DFT results

1. Li3 O4 W1 (P-1, #2): r2SCAN+U harmonic volumetric phonon heat capacity ρc_v at 298 K calculated with r²SCAN+U 3.41 MJ/(m³·K)
2. Li2 Ni2 O5 Ti1 (P-1, #2): derived from harmonic phonons (r2SCAN+U, with PBEsol+U's Born charges) harmonic volumetric phonon heat capacity ρc_v at 298 K calculated with r²SCAN+U 3.56 MJ/(m³·K)
3. garnet-type Na1.5Li1.5CrF6: derived from harmonic phonons (r2SCAN+U, with PBEsol+U's Born charges) harmonic volumetric phonon heat capacity ρc_v at 298 K calculated with r²SCAN+U 2.94 MJ/(m³·K)
4. Be1 F6 Ni1 (R-3, #148): r2SCAN+U harmonic volumetric phonon heat capacity ρc_v at 298 K calculated with r²SCAN+U 3.46 MJ/(m³·K)
5. Li4 O5 W1 (Cm, #8): r2SCAN+U harmonic volumetric phonon heat capacity ρc_v at 298 K calculated with r²SCAN+U 3.50 MJ/(m³·K)
6. Cr1 F2 Na5 O8 P2 (P-3, #147): derived from harmonic phonons (r2SCAN+U, with PBEsol+U's Born charges) harmonic volumetric phonon heat capacity ρc_v at 298 K calculated with r²SCAN+U 2.58 MJ/(m³·K)
7. rocksalt manganese monoxide (Fm-3m, #225): derived from harmonic phonons (r2SCAN+U, with PBE+U's Born charges) harmonic volumetric phonon heat capacity ρc_v at 298 K calculated with r²SCAN+U 3.25 MJ/(m³·K)
8. Li1 O2 V1 (I4_1/amd, #141): derived from harmonic phonons (r2SCAN+U, with PBEsol+U's Born charges) harmonic volumetric phonon heat capacity ρc_v at 298 K calculated with r²SCAN+U 3.48 MJ/(m³·K)
9. α-sodium ferrite: derived from harmonic phonons (r2SCAN+U, with PBEsol+U's Born charges) harmonic volumetric phonon heat capacity ρc_v at 298 K calculated with r²SCAN+U 3.14 MJ/(m³·K)
10. ZnCo(PO4)(OH) (P-1): derived from harmonic phonons (r2SCAN+U, with PBEsol+U's Born charges) harmonic volumetric phonon heat capacity ρc_v at 298 K calculated with r²SCAN+U 2.27 MJ/(m³·K)